Relaxed structures from a DFT study of CH3 adsorbed on Mo(321) precovered with 1.2 PhEt per nm²

They can include metastable forms and reference structures, such as a clean host or a free molecule. Learned potentials proposed many of the starting structures, and made any amorphous part.

A slab (C17H23Mo99), relaxed in rev-vdW-DF2 with the first 45 atoms held:
139
Lattice="13.6343 0 0 -5.9991 12.2436 0 0 0 27.5" pbc="T T F"
Mo 0 0 6
Mo 2.363 1.36 6
Mo 4.727 2.721 6
Mo 7.09 4.081 6
Mo 9.453 5.442 6
Mo -1.818 6.802 6
Mo 0.545 8.162 6
Mo 2.909 9.523 6
Mo 5.272 10.883 6
Mo 9.271 0.291 6.841
Mo 11.635 1.652 6.841
Mo 0.364 3.012 6.841
Mo 2.727 4.373 6.841
Mo 5.09 5.733 6.841
Mo 7.453 7.093 6.841
Mo -3.818 8.454 6.841
Mo -1.454 9.814 6.841
Mo 0.909 11.175 6.841
Mo 4.908 0.583 7.683
Mo 7.272 1.943 7.683
Mo 9.635 3.304 7.683
Mo -1.636 4.664 7.683
Mo 0.727 6.025 7.683
Mo 3.09 7.385 7.683
Mo 5.454 8.745 7.683
Mo 7.817 10.106 7.683
Mo -3.454 11.466 7.683
Mo 0.545 0.875 8.525
Mo 2.909 2.235 8.525
Mo 5.272 3.595 8.525
Mo 7.635 4.956 8.525
Mo 9.998 6.316 8.525
Mo -1.272 7.677 8.525
Mo 1.091 9.037 8.525
Mo 3.454 10.397 8.525
Mo 5.817 11.758 8.525
Mo 9.817 1.166 9.366
Mo 12.18 2.526 9.366
Mo 0.909 3.887 9.366
Mo 3.272 5.247 9.366
Mo 5.636 6.608 9.366
Mo 7.999 7.968 9.366
Mo -3.272 9.328 9.366
Mo -0.909 10.689 9.366
Mo 1.454 12.049 9.366
Mo 3.096 0.115 10.209
Mo 5.456 1.471 10.226
Mo 7.808 2.841 10.214
Mo 10.177 4.192 10.218
Mo -1.089 5.554 10.228
Mo 1.274 6.917 10.213
Mo 3.636 8.278 10.206
Mo 6 9.643 10.219
Mo -5.265 10.992 10.214
Mo 3.483 3.134 11.041
Mo 5.834 4.495 11.045
Mo -3.069 7.209 11.04
Mo -0.714 8.571 11.039
Mo 12.386 0.421 11.067
Mo 1.127 1.781 11.071
Mo 8.189 5.855 11.092
Mo 1.649 9.934 11.089
Mo 4.024 11.297 11.063
Mo 8.022 0.715 11.901
Mo 10.356 2.053 11.857
Mo -0.914 3.417 11.912
Mo 1.465 4.775 11.88
Mo 3.834 6.131 11.866
Mo 6.184 7.513 11.921
Mo 8.548 8.854 11.883
Mo -2.706 10.208 11.874
Mo -0.352 11.587 11.93
Mo 3.656 1.028 12.766
Mo 6.033 2.333 12.763
Mo 8.379 3.699 12.779
Mo 10.736 5.071 12.758
Mo -0.5 6.388 12.756
Mo 1.811 7.782 12.769
Mo 4.197 9.166 12.778
Mo 6.595 10.494 12.792
Mo -4.701 11.851 12.758
Mo 12.858 1.241 13.463
Mo 1.579 2.627 13.466
Mo 3.997 4.062 13.527
Mo 8.719 6.719 13.453
Mo -2.548 8.129 13.536
Mo 2.184 10.784 13.486
Mo 4.521 12.154 13.47
Mo 6.335 5.301 13.639
Mo -0.199 9.358 13.64
Mo 6.242 0.146 14.242
Mo 8.603 1.547 14.241
Mo -2.234 11.219 14.246
Mo 10.907 2.914 14.3
Mo -0.324 4.246 14.267
Mo 2.031 5.552 14.319
Mo 4.293 7.105 14.25
Mo 6.787 8.32 14.26
Mo -4.503 9.654 14.325
C 5.224 4.26 15.609
C -1.337 8.379 15.619
H 5.502 3.221 15.815
C 3.785 4.572 15.843
H -1.062 7.344 15.847
C -2.776 8.699 15.846
C 6.288 5.234 15.857
C -0.274 9.355 15.864
C 5.843 6.628 16.039
C -1.753 3.772 16.122
C -0.712 10.749 16.062
H 7.888 3.833 16.182
C 3.448 5.958 16.234
H 1.329 7.963 16.155
C -3.11 10.092 16.219
H 3.233 3.772 16.348
H -0.832 4.38 16.371
H 8.338 5.514 16.447
C 4.496 6.926 16.446
H 6.629 7.33 16.405
H -3.325 7.907 16.368
C -2.059 11.052 16.45
H 0.075 11.445 16.431
H 11.04 4.41 16.456
H 1.774 9.637 16.464
C 7.524 4.783 16.614
C 0.965 8.897 16.614
H 11.956 2.884 16.775
H 2.52 6.117 16.805
H -4.052 10.272 16.763
H 4.271 7.88 16.929
H -2.289 12.009 16.925
C 7.256 4.618 18.115
C 0.699 8.696 18.112
H 6.473 3.865 18.292
H -0.079 7.934 18.277
H 8.166 4.295 18.643
H 6.919 5.564 18.567
H 1.612 8.37 18.634
H 0.356 9.63 18.583

A slab (C17H23Mo99), relaxed in rev-vdW-DF2 with the first 45 atoms held:
139
Lattice="13.6343 0 0 -5.9991 12.2436 0 0 0 27.5" pbc="T T F"
Mo 0 0 6
Mo 2.363 1.36 6
Mo 4.727 2.721 6
Mo 7.09 4.081 6
Mo 9.453 5.442 6
Mo -1.818 6.802 6
Mo 0.545 8.162 6
Mo 2.909 9.523 6
Mo 5.272 10.883 6
Mo 9.271 0.291 6.841
Mo 11.635 1.652 6.841
Mo 0.364 3.012 6.841
Mo 2.727 4.373 6.841
Mo 5.09 5.733 6.841
Mo 7.453 7.093 6.841
Mo -3.818 8.454 6.841
Mo -1.454 9.814 6.841
Mo 0.909 11.175 6.841
Mo 4.908 0.583 7.683
Mo 7.272 1.943 7.683
Mo 9.635 3.304 7.683
Mo -1.636 4.664 7.683
Mo 0.727 6.025 7.683
Mo 3.09 7.385 7.683
Mo 5.454 8.745 7.683
Mo 7.817 10.106 7.683
Mo -3.454 11.466 7.683
Mo 0.545 0.875 8.525
Mo 2.909 2.235 8.525
Mo 5.272 3.595 8.525
Mo 7.635 4.956 8.525
Mo 9.998 6.316 8.525
Mo -1.272 7.677 8.525
Mo 1.091 9.037 8.525
Mo 3.454 10.397 8.525
Mo 5.817 11.758 8.525
Mo 9.817 1.166 9.366
Mo 12.18 2.526 9.366
Mo 0.909 3.887 9.366
Mo 3.272 5.247 9.366
Mo 5.636 6.608 9.366
Mo 7.999 7.968 9.366
Mo -3.272 9.328 9.366
Mo -0.909 10.689 9.366
Mo 1.454 12.049 9.366
Mo 3.095 0.108 10.214
Mo 5.46 1.476 10.208
Mo 7.812 2.833 10.22
Mo 10.178 4.196 10.216
Mo -1.091 5.553 10.224
Mo 1.273 6.918 10.224
Mo 3.639 8.275 10.21
Mo 6 9.643 10.208
Mo -5.271 11.003 10.22
Mo 5.848 4.495 11.04
Mo 8.2 5.854 11.045
Mo -0.709 8.568 11.042
Mo 1.655 9.93 11.041
Mo 12.386 0.425 11.063
Mo 1.117 1.784 11.069
Mo 3.493 3.139 11.07
Mo -3.078 7.218 11.09
Mo 4.014 11.291 11.083
Mo 8.004 0.696 11.923
Mo 10.36 2.054 11.853
Mo -0.905 3.428 11.921
Mo 1.467 4.787 11.894
Mo 3.83 6.138 11.877
Mo 6.193 7.489 11.87
Mo 8.549 8.873 11.927
Mo -2.72 10.214 11.88
Mo -0.347 11.569 11.872
Mo 1.855 7.764 12.739
Mo 3.657 0.97 12.759
Mo 6.016 2.385 12.772
Mo 8.409 3.67 12.761
Mo 10.718 5.055 12.782
Mo -0.525 6.434 12.779
Mo 4.176 9.142 12.775
Mo 6.561 10.533 12.776
Mo -4.675 11.853 12.79
Mo 12.874 1.265 13.47
Mo 1.584 2.598 13.48
Mo 3.96 3.988 13.461
Mo 6.358 5.422 13.532
Mo -2.553 8.081 13.457
Mo -0.174 9.499 13.543
Mo 4.544 12.184 13.473
Mo 8.705 6.647 13.624
Mo 2.169 10.724 13.616
Mo 6.116 0.344 14.248
Mo 8.618 1.518 14.246
Mo 2.008 5.575 14.213
Mo 6.673 8.491 14.243
Mo 10.946 2.945 14.325
Mo -0.332 4.262 14.271
Mo 4.401 6.954 14.33
Mo -4.483 9.684 14.265
Mo -2.143 11.014 14.318
C 7.558 5.657 15.642
C 1.03 9.822 15.651
H 7.855 4.625 15.847
C -0.418 10.1 15.848
C 6.117 5.957 15.852
C 8.579 6.665 15.858
H 1.345 8.802 15.885
C 2.02 10.863 15.855
C 8.147 8.047 16.087
C 1.562 12.237 16.111
C -1.742 3.802 16.156
H 9.552 6.349 16.248
H 3.511 7.282 16.209
C 5.747 7.345 16.236
H 3.004 10.574 16.239
C -0.791 11.491 16.214
H -0.862 4.47 16.385
H 5.577 5.147 16.354
H -0.954 9.299 16.369
C 6.2 0.261 16.483
H 8.327 0.703 16.495
H 11.019 4.396 16.49
C 6.787 8.319 16.459
H 8.92 8.749 16.469
H -1.762 11.64 16.721
H 12.021 2.928 16.818
H 4.821 1.856 16.888
C 4.396 7.582 16.88
H 6.535 9.274 16.931
H 6.521 2.326 16.966
H 4.26 8.664 17.036
C 5.816 1.518 17.227
H 4.203 5.723 18.017
C 4.167 6.809 18.182
H 3.182 7.053 18.608
C 5.807 1.296 18.747
H 4.941 7.07 18.919
H 5.086 0.514 19.027
H 6.799 0.985 19.106
H 5.526 2.22 19.274

A slab (C17H23Mo99), relaxed in rev-vdW-DF2 with the first 45 atoms held:
139
Lattice="13.6343 0 0 -5.9991 12.2436 0 0 0 27.5" pbc="T T F"
Mo 0 0 6
Mo 2.363 1.36 6
Mo 4.727 2.721 6
Mo 7.09 4.081 6
Mo 9.453 5.442 6
Mo -1.818 6.802 6
Mo 0.545 8.162 6
Mo 2.909 9.523 6
Mo 5.272 10.883 6
Mo 9.271 0.291 6.841
Mo 11.635 1.652 6.841
Mo 0.364 3.012 6.841
Mo 2.727 4.373 6.841
Mo 5.09 5.733 6.841
Mo 7.453 7.093 6.841
Mo -3.818 8.454 6.841
Mo -1.454 9.814 6.841
Mo 0.909 11.175 6.841
Mo 4.908 0.583 7.683
Mo 7.272 1.943 7.683
Mo 9.635 3.304 7.683
Mo -1.636 4.664 7.683
Mo 0.727 6.025 7.683
Mo 3.09 7.385 7.683
Mo 5.454 8.745 7.683
Mo 7.817 10.106 7.683
Mo -3.454 11.466 7.683
Mo 0.545 0.875 8.525
Mo 2.909 2.235 8.525
Mo 5.272 3.595 8.525
Mo 7.635 4.956 8.525
Mo 9.998 6.316 8.525
Mo -1.272 7.677 8.525
Mo 1.091 9.037 8.525
Mo 3.454 10.397 8.525
Mo 5.817 11.758 8.525
Mo 9.817 1.166 9.366
Mo 12.18 2.526 9.366
Mo 0.909 3.887 9.366
Mo 3.272 5.247 9.366
Mo 5.636 6.608 9.366
Mo 7.999 7.968 9.366
Mo -3.272 9.328 9.366
Mo -0.909 10.689 9.366
Mo 1.454 12.049 9.366
Mo 3.098 0.108 10.216
Mo 5.461 1.472 10.206
Mo 7.822 2.834 10.222
Mo 10.18 4.202 10.214
Mo -1.088 5.556 10.222
Mo 1.274 6.917 10.229
Mo 3.637 8.28 10.216
Mo 6 9.641 10.207
Mo -5.268 10.999 10.218
Mo 5.846 4.497 11.034
Mo 8.196 5.859 11.041
Mo -0.709 8.568 11.044
Mo 1.649 9.932 11.04
Mo 12.392 0.421 11.069
Mo 1.123 1.771 11.059
Mo 3.489 3.135 11.07
Mo -3.08 7.217 11.094
Mo 4.012 11.297 11.088
Mo 8.014 0.702 11.925
Mo 10.388 2.08 11.902
Mo -0.885 3.425 11.898
Mo 1.467 4.779 11.902
Mo 3.822 6.143 11.883
Mo 6.201 7.492 11.867
Mo 8.552 8.877 11.925
Mo -2.72 10.219 11.884
Mo -0.342 11.568 11.874
Mo 3.651 0.982 12.765
Mo 6.029 2.389 12.759
Mo 8.394 3.701 12.756
Mo 10.718 5.08 12.772
Mo -0.516 6.436 12.775
Mo 1.863 7.771 12.753
Mo 4.172 9.144 12.769
Mo 6.558 10.53 12.775
Mo -4.674 11.864 12.796
Mo 4.009 3.983 13.444
Mo 12.88 1.25 13.476
Mo 1.617 2.611 13.521
Mo 6.367 5.423 13.526
Mo -2.551 8.082 13.459
Mo -0.18 9.498 13.539
Mo 4.547 12.142 13.49
Mo 2.163 10.727 13.644
Mo 8.697 6.66 13.654
Mo 6.122 0.338 14.245
Mo 8.605 1.513 14.239
Mo 10.934 2.901 14.238
Mo -0.413 4.231 14.24
Mo 2.057 5.554 14.246
Mo 6.653 8.474 14.243
Mo 4.378 6.9 14.315
Mo -4.481 9.686 14.258
Mo -2.137 11.014 14.327
C 7.569 5.63 15.612
C 1.031 9.75 15.617
C 1.271 3.775 15.729
H 1.815 2.792 15.783
H 7.844 4.591 15.826
C 6.13 5.949 15.839
H 1.306 8.714 15.843
C -0.409 10.069 15.848
C 8.635 6.601 15.866
C 2.094 10.727 15.865
C 8.193 7.999 16.039
C 1.654 12.12 16.058
H 1.992 4.507 16.201
H 10.218 5.19 16.228
C 5.797 7.335 16.227
H 3.706 9.342 16.154
C -0.742 11.462 16.224
H 5.575 5.151 16.346
C 6.306 0.181 16.448
H 8.44 0.575 16.426
C 6.844 8.301 16.439
H 8.978 8.699 16.409
H -0.957 9.276 16.37
H 0.446 3.672 16.47
H -2.955 6.869 16.486
H 4.139 11.017 16.472
C 9.856 6.147 16.646
C 3.333 10.272 16.615
H 4.865 7.5 16.792
H -1.682 11.64 16.772
H 6.077 1.137 16.923
H 6.62 9.257 16.92
C 9.559 5.997 18.143
C 3.062 10.063 18.111
H 8.764 5.255 18.312
H 2.288 9.296 18.266
H 9.225 6.95 18.582
H 3.974 9.739 18.635
H 2.711 10.992 18.587
H 10.455 5.666 18.69

A slab (C17H23Mo99), relaxed in rev-vdW-DF2 with the first 45 atoms held:
139
Lattice="13.6343 0 0 -5.9991 12.2436 0 0 0 27.5" pbc="T T F"
Mo 0 0 6
Mo 2.363 1.36 6
Mo 4.727 2.721 6
Mo 7.09 4.081 6
Mo 9.453 5.442 6
Mo -1.818 6.802 6
Mo 0.545 8.162 6
Mo 2.909 9.523 6
Mo 5.272 10.883 6
Mo 9.271 0.291 6.841
Mo 11.635 1.652 6.841
Mo 0.364 3.012 6.841
Mo 2.727 4.373 6.841
Mo 5.09 5.733 6.841
Mo 7.453 7.093 6.841
Mo -3.818 8.454 6.841
Mo -1.454 9.814 6.841
Mo 0.909 11.175 6.841
Mo 4.908 0.583 7.683
Mo 7.272 1.943 7.683
Mo 9.635 3.304 7.683
Mo -1.636 4.664 7.683
Mo 0.727 6.025 7.683
Mo 3.09 7.385 7.683
Mo 5.454 8.745 7.683
Mo 7.817 10.106 7.683
Mo -3.454 11.466 7.683
Mo 0.545 0.875 8.525
Mo 2.909 2.235 8.525
Mo 5.272 3.595 8.525
Mo 7.635 4.956 8.525
Mo 9.998 6.316 8.525
Mo -1.272 7.677 8.525
Mo 1.091 9.037 8.525
Mo 3.454 10.397 8.525
Mo 5.817 11.758 8.525
Mo 9.817 1.166 9.366
Mo 12.18 2.526 9.366
Mo 0.909 3.887 9.366
Mo 3.272 5.247 9.366
Mo 5.636 6.608 9.366
Mo 7.999 7.968 9.366
Mo -3.272 9.328 9.366
Mo -0.909 10.689 9.366
Mo 1.454 12.049 9.366
Mo 3.097 0.11 10.216
Mo 5.461 1.477 10.208
Mo 7.819 2.832 10.225
Mo 10.17 4.202 10.212
Mo -1.095 5.552 10.217
Mo 1.275 6.916 10.228
Mo 3.639 8.276 10.21
Mo 6 9.637 10.206
Mo -5.27 11.004 10.22
Mo 5.85 4.497 11.043
Mo 8.199 5.856 11.047
Mo -0.705 8.57 11.041
Mo 1.654 9.929 11.04
Mo 12.389 0.415 11.061
Mo 1.116 1.783 11.066
Mo 3.491 3.144 11.071
Mo -3.08 7.217 11.088
Mo 4.018 11.297 11.086
Mo 8.01 0.7 11.93
Mo 10.385 2.077 11.899
Mo -0.919 3.414 11.86
Mo 1.443 4.774 11.909
Mo 3.829 6.138 11.879
Mo 6.194 7.492 11.873
Mo 8.551 8.871 11.925
Mo -2.721 10.216 11.88
Mo -0.342 11.569 11.872
Mo 1.857 7.746 12.747
Mo 3.664 0.974 12.754
Mo 6.016 2.39 12.771
Mo 8.394 3.686 12.763
Mo 10.737 5.062 12.785
Mo -0.539 6.435 12.756
Mo 4.176 9.137 12.778
Mo 6.563 10.529 12.779
Mo -4.674 11.852 12.794
Mo 12.886 1.271 13.47
Mo 1.588 2.598 13.46
Mo 3.946 4.004 13.463
Mo 6.356 5.431 13.54
Mo -2.551 8.083 13.452
Mo -0.176 9.496 13.544
Mo 4.545 12.149 13.485
Mo 8.706 6.652 13.622
Mo 2.174 10.717 13.615
Mo 6.13 0.348 14.247
Mo 8.603 1.51 14.242
Mo 10.963 2.911 14.243
Mo 2.009 5.585 14.242
Mo -0.379 4.273 14.303
Mo 4.401 6.958 14.338
Mo 6.678 8.501 14.252
Mo -4.482 9.682 14.266
Mo -2.137 11.018 14.318
C 7.564 5.69 15.651
C 1.029 9.819 15.65
H 7.866 4.66 15.86
C 6.121 5.985 15.857
C 8.578 6.703 15.863
H 1.338 8.798 15.888
C -0.417 10.107 15.851
C 2.026 10.854 15.856
C 0.62 5.103 16.129
C 8.143 8.084 16.099
C 1.575 12.229 16.112
H 9.555 6.387 16.24
H 3.509 7.318 16.201
C 5.747 7.373 16.244
H 3.006 10.56 16.245
C -0.783 11.5 16.214
H 5.584 5.174 16.362
H 1.573 5.657 16.374
H -0.957 9.31 16.376
C 6.215 0.265 16.48
H 8.345 0.691 16.494
H -0.188 5.769 16.487
C 6.783 8.349 16.474
H 8.914 8.787 16.482
H -1.752 11.656 16.724
H 0.662 4.197 16.76
H 4.832 1.846 16.926
H 6.526 2.341 16.922
C 4.391 7.603 16.882
H 6.524 9.303 16.942
H 4.257 8.683 17.051
C 5.845 1.526 17.226
H 4.186 5.728 17.992
C 4.151 6.812 18.172
H 3.164 7.052 18.595
C 5.911 1.326 18.747
H 4.921 7.06 18.917
H 5.219 0.535 19.071
H 6.924 1.038 19.063
H 5.639 2.253 19.274
